{"formula": "CoAl₆", "sg": "Immm", "case": "(110) facet, 11.3 Å film", "xc": "LDA", "remark": "doubtful: it includes the strain energy of another functional's geometry", "surface energy σ [J m⁻²]": 1.24}